Simulation summary

ordered W0.5Mo0.5Se2, neutral vacant W site (Va_W) in a sheet, 36-site supercell by DFT (PBEsol) => highest spin moment of any atom 0.160 Bohr magnetons
H2MnO2 (C2/m) by rev-vdW-DF2 => highest spin moment of any atom 4.467 Bohr magnetons; vs measured: H2MnO2 (trigonal, P-3m1): ordered moment = 4.9 μB (for Mn, 4.2 K)
nickel(II) metaphosphate (C2/c, monoclinic) by LDA+U => highest spin moment of any atom 1.739 Bohr magnetons
VNbTi2O8 (P1, triclinic) by revPBE (remark: doubtful: the moment doesn't fit the electron count, so bands are partly filled on this k-mesh) => highest spin moment of any atom 1.427 Bohr magnetons
CsCl-type iron rhodium by DFT (PBEsol) => highest spin moment of any atom 3.144 Bohr magnetons; vs measured: ordered moment = 3.2 μB (CsCl type, for Fe, ferromagnetic phase, neutron diffraction)
sodium ferrite (R-3m, rhombohedral), (11-20)-oriented surface, d_slab = 5.7 Å by DFT (r2SCAN) => highest spin moment of any atom 3.783 Bohr magnetons
rutile vanadium(IV) oxide, (001)-oriented surface, d_slab = 4.2 Å by DFT (r2SCAN) => highest spin moment of any atom 0.915 Bohr magnetons
CrBaO2 (P4/mmm, tetragonal) by DFT (PBE) => highest spin moment of any atom 3.012 Bohr magnetons